{"formula": "the reaction Pt(CH2)(CH3)* → Pt(CH3)* + CH2* on Pt(111)", "xc": "harmonic transition-state theory on RPBE//rev-vdW-DF2", "log10 of the forward rate constant in s⁻¹ (200 °C)": 4.0, "log10 of the forward rate constant in s⁻¹ (300 °C)": 5.5, "log10 of the forward rate constant in s⁻¹ (400 °C)": 6.6, "log10 of the backward rate constant in s⁻¹ (300 °C, per site at unit coverages)": 9.0}
{"formula": "a-InGaZnO₄ (cooling rate 270 K/ps)", "case": "Ga atom (bonded to 5 O; 2.69 Å from the defect) at an O vacancy (charge +2; the missing O was bonded to 1 Ga and 2 Zn; nearest metals Zn at 2.2 Å, Zn at 2.4 Å, Ga at 2.5 Å, Ga at 2.7 Å and Ga at 2.7 Å)", "xc": "r2SCAN", "remark": "such values missed their lab check; a learned potential made the glass; includes a lasting rearrangement of the glass", "quadrupole coupling C_Q of ⁷¹Ga [MHz]": 16.4, "field-gradient asymmetry η": 0.71}
{"formula": "fcc Rh(111) / ~20 Å melt-quenched TaN / fcc Rh(111) junction", "case": "mean of 3 small samples, listed from the bottom up, close-packed rows parallel, the two leads twinned", "xc": "r2SCAN", "remark": "this method missed its lab check; a learned potential made the glass; it has moments that may be an artifact", "rigid work of separation (at the weakest rigid cut) [J/m²]": 3.60, "relaxed work of separation (at the weakest rigid cut) [J/m²]": 3.32}
{"formula": "a-HfO₂ with an OH site density of 6.7 sites/nm²", "case": "H2O adsorbed on a full inhibitor layer of benzenethiol (bound by PhSH + OH* → C6H5S* + H2O; 4.2 per nm²), 1.19 nm² cell", "xc": "optB88-vdW//r²SCAN+rVV10", "remark": "r2SCAN+rVV10 missed its lab check on layers' densities and losses; one patch of a glass that a learned potential made", "molecular adsorption energy (negative if bound) [eV]": -1.05}
{"formula": "polar o-Hf₀.₅Zr₀.₅O₂ co-doped on the cation sublattice with Al (6.25%) and Ta (6.25%)", "case": "stress-free, one quasi-random Hf14Zr14Al2Ta2O64 cell, uniform polarization reversal with oxygen crossing the cation planes, through Pbcm", "xc": "r2SCAN", "remark": "the same calculation in r2SCAN+rVV10 missed its lab check; real films switch at far lower fields", "intrinsic coercive field from the path's steepest slope (forward) [MV/cm]": 15.9, "intrinsic coercive field from the path's steepest slope (backward) [MV/cm]": 17.1}
{"formula": "diamond cubic Si", "sg": "Fd3̄m, #227", "case": "Ir on a lattice site (Ir_Si), charge +1, no free-carrier scattering, 1e20 defects/cm³", "xc": "HSE06 (partly with r²SCAN force constants) + T-matrix and Boltzmann transport", "remark": "the same calculation in r2SCAN missed its lab check on dopants that give free carriers; from a small supercell, whose images affect the defect strongly", "mean phonon-defect scattering rate from the mass change alone (1 THz) [ns⁻¹]": 1.2, "mean phonon-defect scattering rate from the mass change alone (1.5 THz) [ns⁻¹]": 11, "mean phonon-defect scattering rate from the mass change alone (2 THz) [ns⁻¹]": 120, "mean phonon-defect scattering rate from the mass change alone (3 THz) [ns⁻¹]": 160, "mean phonon-defect scattering rate from the mass change alone (4 THz) [ns⁻¹]": 76, "mean phonon-defect scattering rate from the mass change alone (6 THz) [ns⁻¹]": 73}
{"formula": "gaseous RhF2(OH)", "case": "name: difluoro(hydroxo)rhodium", "xc": "CCSD(T)//ωB97X-D3(BJ)", "remark": "not checked against measurements; a ground state's spin is unsure", "adiabatic ionization energy [eV]": 10.58}
{"formula": "Ru", "sg": "P6₃/mmc, #194", "case": "(0001) cleavage through a layer of substitutional Ca on Ru sites, 3.95 Ca per nm² or 1 per 4 primitive cells of the plane, neutral cell, cut between atomic planes 2.13 Å apart", "xc": "PBEsol on rescaled r²SCAN geometries", "remark": "the same calculation in r2SCAN missed its lab check", "change in the relaxed work of separation per Ca atom (its segregation energy from the crystal to the new surface, negative if it embrittles) [eV]": -3.66, "relative change in the relaxed work of separation (from the pure crystal's) [%]": -38.1}
{"formula": "a-Si₃N₄ slab terminated by NH₂ (4.3 nm⁻²) and NH (4.3 nm⁻²)", "case": "reaction Ru(PhEt)(Et-chd) → Ru(PhEt)* + Et-chd (Ru(PhEt)(Et-chd) = (1-ethyl-1,4-cyclohexadiene)(ethylbenzene)ruthenium) at a full inhibitor layer of acetylacetone (enol) (bound by Hacac + NH2* → C5H7O2* + NH3; 3.4 per nm²), 1.16 nm² cell", "xc": "optB88-vdW//r²SCAN+rVV10", "remark": "not checked against measurements; from a constrained structure, not a true saddle; its edge-sharing tetrahedra may be unusually reactive; one patch of a glass that a learned potential made; the slab has a lower form", "transition-state energy (relative to the separated reactants) [eV]": 4.50, "shift of the transition-state energy by the inhibitor (inhibited less uninhibited surface, each at its best site) [eV]": 3.55}
{"formula": "non-crystalline In-Ga oxide of metal composition In:Ga = 3:1", "case": "In atom (bonded to 6 O at 2.03 to 2.56 Å), defect-free, quenched sample 2", "xc": "HSE06 on r²SCAN geometries", "remark": "such values missed their lab check, which had only other elements; a learned potential made the glass", "quadrupole coupling C_Q of ¹¹⁵In [MHz]": -216}
{"formula": "reaction Al(CH₃)₂* + ScBr₃* → Al(CH₃)₂Br* + ScBr₂* on the Al/Sc-terminated Al₃Sc(111) surface", "xc": "harmonic transition-state theory on RPBE//rev-vdW-DF2", "remark": "the saddle is only one stage's, and another may be higher; a lower path, on which other bonds change too, may exist; DFT didn't follow the whole path", "log10 of the forward rate constant in s⁻¹ (200 °C, per site at unit coverages)": -0.6, "log10 of the forward rate constant in s⁻¹ (300 °C, per site at unit coverages)": 1.6, "log10 of the forward rate constant in s⁻¹ (400 °C, per site at unit coverages)": 3.2, "log10 of the backward rate constant in s⁻¹ (300 °C, per site at unit coverages)": 8.6}
{"formula": "isolated neutral Ge–Ge diatomic system", "case": "lowest electronic state found, head-on collision, by centre-of-mass energy", "xc": "scalar-relativistic PBE0", "remark": "not checked against measurements", "distance of closest approach (at 1 eV) [Å]": 1.746, "distance of closest approach (at 3 eV) [Å]": 1.653, "distance of closest approach (at 10 eV) [Å]": 1.475, "distance of closest approach (at 30 eV) [Å]": 1.259, "distance of closest approach (at 100 eV) [Å]": 1.005, "distance of closest approach (at 300 eV) [Å]": 0.799}
{"formula": "dissociative electron ionization of gaseous HSCH₂CH₂SH to SH, rearranged CH₂CH₂SH⁺ and 2e⁻", "case": "parent molecule: 1,2-ethanedithiol", "xc": "r²SCAN-D4//ωB97X-D3(BJ)", "remark": "not checked against measurements", "thermochemical threshold energy at 0 K [eV]": 9.69}
{"formula": "OH-terminated m-ZrO₂(1̄11) (4.5 bridging OH nm⁻²)", "case": "Zr atom (in C9H17N2Zr; bonded to 2 N and 5 C, and to 2 O of the surface) of the adsorbed product of the step O-H* + ZrCp(NMe2)3 → O-Zr(C5H5)(NMe2)2* + HNMe2, coverage 0.75 per nm²", "xc": "HSE06 ΔSCF on r²SCAN+rVV10 geometries", "remark": "its lab check passed, but had no case like this; its calibration, in a metal, may not carry over; the product may have lower forms; less sure for a transition metal in a compound", "core-level Zr 3d5/2 binding energy (from the vacuum level of the adsorbate-free surface, calibrated to one measured line) [eV]": 185.63}
{"formula": "WO₃", "sg": "P2₁/c, #14", "case": "Nb dopant on a W site (Nb_W)", "xc": "HSE06", "remark": "less sure for a partly filled d or f shell; the host's gap is unsure", "transition level above valence band (+3/+2) [eV]": 0.48, "transition level below conduction band (+3/+2) [eV]": 2.64}
{"formula": "the gas-phase dissociative ionization e⁻ + P(tBu)Cl2 → PCl2⁺ + tBu + 2 e⁻", "xc": "PBE0-D3(BJ)//ωB97X-D3(BJ)", "remark": "not checked against measurements", "thermochemical threshold energy at 0 K [eV]": 11.28}
{"formula": "interstitial C at an asymmetric Σ75 (3 4̄ 0)/(2 1̄1 10) GB in fcc Rh, 52.2°", "case": "site ranked 2 of 141 from the most stable by a learned potential, 0.92 solute atoms per nm²", "xc": "r2SCAN", "remark": "not checked against measurements", "segregation energy from its most stable site in bulk Rh (negative if bound) [eV]": -0.73}
{"formula": "Nb", "sg": "Im3̄m, #229", "case": "Coᵢ migration", "xc": "r2SCAN", "Bader charge of Co (at the transition state) [e]": -1.27, "magnetic moment of Co (at the transition state) [μB]": 0.0, "relaxation volume (at the transition state) [Å³]": 16.8, "shortest Co-Nb distance (at the transition state) [Å]": 2.20}
{"formula": "gaseous Ag(C2H4)⁺", "case": "singlet, cation of: (ethylene)silver", "xc": "ωB97X-D3(BJ)", "zero-point energy [eV]": 1.457, "lowest harmonic wavenumber [cm-1]": 241, "highest harmonic wavenumber [cm-1]": 3258}
{"formula": "4H-SiC", "sg": "P6₃mc, #186", "case": "P–C defect pair (P_Si–Cᵢ), 4H polytype, charge +1, spin 1, on the hexagonal site of Si, about Cs symmetry, nucleus: C with 1 C at 1.36 Å and 2 Si at 1.79 Å, part of the defect and with the most spin", "xc": "r²SCAN on HSE06 geometries", "remark": "in a test radical the isotropic part was over 25% off the all-electron value", "isotropic ¹³C hyperfine coupling a [MHz]": 48.0, "axial ¹³C hyperfine coupling b (A∥ = a + 2b) [MHz]": 28.9}
{"formula": "bare Co(0001)", "case": "inhibitor layer of 3-hexyne (bound by hexyne → C6H9* + ½ H2), 1.47 nm² cell, 0.7 molecules per nm²", "xc": "r²SCAN+rVV10", "fraction of the surface covered by the molecules' van der Waals spheres": 0.24, "diameter of the widest opening [Å]": 8.2, "mean height of the molecules' top atoms above the surface [Å]": 4.5}
{"formula": "a-Al₂O₃ with an OH site density of 7.2 sites/nm²", "case": "dicarbonyl(methylcyclopentadienyl)(nitrosyl)molybdenum adsorbed, 1.11 nm² cell", "xc": "transition-state theory on r²SCAN+rVV10", "remark": "not checked against measurements; one patch of a glass that a learned potential made; the slab has a lower form", "Arrhenius activation energy of molecular desorption (250 °C) [eV]": 0.99, "log10 of the prefactor of molecular desorption in s⁻¹ (250 °C)": 18.5, "log10 of the rate constant of molecular desorption in s⁻¹ (150 °C)": 6.7, "log10 of the rate constant of molecular desorption in s⁻¹ (250 °C)": 8.9, "log10 of the rate constant of molecular desorption in s⁻¹ (350 °C)": 10.4, "log10 of the rate constant of molecular desorption in s⁻¹ (450 °C)": 11.5}
{"formula": "zinc-blende GaAs", "sg": "F4̄3m, #216", "case": "Li dopant on a Ga site (Li_Ga), in the growth that favours it most, with chemical potentials relative to the elements of -1.15 eV for Li and -0.89 eV for Ga", "xc": "r²SCAN with HSE06 band edges + a hydrogenic model with r²SCAN's band mass", "remark": "not checked against measurements", "formation energy with Fermi level at valence band top (charge 0) [eV]": 2.22, "formation energy with Fermi level at valence band top (charge -1) [eV]": 2.25}
{"formula": "bare RuAl(110)", "case": "surface Ru atom (bonded to 6 Al and 4 Ru, and to C of the adsorbate; 0.1 Å above the adsorbate-free surface's top heavy atom) beside intact adsorbed Mo(CO)6, coverage 1.00 per nm²", "xc": "r²SCAN ΔSCF on r²SCAN+rVV10 geometries", "remark": "its lab check passed, but had no case like this; at best metastable, as a reacted form is lower", "core-level Ru 3d5/2 binding-energy shift (relative to the substrate's own line) [eV]": 0.53, "initial-state part of the Ru 3d5/2 shift (relative to the substrate's own line) [eV]": 0.45, "final-state (screening) part of the Ru 3d5/2 shift (relative to the substrate's own line) [eV]": 0.08}
{"formula": "single interstitial Al atom in a-Cu₅₀Ta₅₀", "case": "relaxed from the largest voids, mean over sites", "xc": "r2SCAN", "remark": "not checked against measurements; a learned potential made the glass", "solution energy (against bulk Al) [eV]": -0.33, "solution energy at the easiest hop's saddle (against bulk Al) [eV]": 0.81}
{"formula": "dissociation of adsorbed CH₃CN into adsorbed CH₃C and N on the Al/Ni-terminated NiAl(110) surface", "xc": "RPBE//rev-vdW-DF2", "activation barrier from the adsorbed reactant [eV]": 1.56, "energy of the transition state relative to the gas-phase reactant [eV]": 1.43}
{"formula": "gas-phase dissociative ionization e⁻ + TeH(SiMe3) → TeH + SiMe3⁺ + 2 e⁻", "xc": "r²SCAN-D4//ωB97X-D3(BJ)", "remark": "not checked against measurements", "thermochemical threshold energy at 0 K [eV]": 9.08}
{"formula": "one He atom on free-standing monolayer h-BN with a ten-atom hole (two fused rings) whose 8 rim atoms each carry one H", "case": "the relaxed defect's two sides differ, and one is called the upper", "xc": "transition-state theory on rev-vdW-DF2 on r²SCAN+rVV10 geometries", "remark": "not checked against measurements; rough, by a factor of ten or more; no tunnelling", "log10 of the rate of crossing the barrier through the sheet in s⁻¹ (per opening, from the gas at 1 bar, 25 °C)": 7.0, "log10 of the rate of crossing the barrier through the sheet in s⁻¹ (per opening, from the gas at 1 bar, 400 °C)": 7.5}
{"formula": "Ta at the Σ3 (112) symmetric tilt boundary with a [11̄0] tilt axis in fcc copper", "case": "substituting for Cu, 6.39 solute atoms per nm²", "xc": "PBEsol + Landauer transport", "remark": "the same calculation in r2SCAN missed its lab check on pure metals' clean boundaries; the solute changed the boundary's structure; may not be converged", "specific resistance added to the clean boundary's [fΩ m²]": 0.471, "specific resistance [fΩ m²]": 0.575, "mean electron reflection probability [%]": 39.4, "Landauer conductance per area [×10¹⁵ S/m²]": 0.6841}
{"formula": "Cl atom transfer from adsorbed SiClF₂ to the Si-terminated (112) surface of tetragonal MoSi₂, leaving SiF₂*", "xc": "harmonic transition-state theory on rev-vdW-DF2", "remark": "this method missed its lab check on barriers; the saddle has no imaginary mode on a rigid slab", "log10 of the forward rate constant in s⁻¹ (200 °C)": 9.9, "log10 of the forward rate constant in s⁻¹ (300 °C)": 10.3, "log10 of the forward rate constant in s⁻¹ (400 °C)": 10.5, "log10 of the backward rate constant in s⁻¹ (300 °C, per site at unit coverages)": 8.9}
{"formula": "the reaction SiH2Cl* → SiHCl* + H* on Si-terminated Mo3Si(110)", "xc": "optB88-vdW//rev-vdW-DF2", "remark": "the same calculation in rev-vdW-DF2 missed its lab check", "activation barrier from the adsorbed reactant [eV]": 0.22}
{"formula": "the reaction SiI* → I* + Si* on Mo(110) precovered with 16.9 Si per nm²", "case": "1.12 nm² cell", "xc": "rev-vdW-DF2", "remark": "this method missed its lab check on clean surfaces' barriers; the barrier may be too high, as the path starts above the reactants' lowest state; the saddle has no imaginary mode on a rigid slab; the clean surface's value is doubtful", "energy of the transition state less that on the clean surface, both relative to the gas [eV]": 1.57}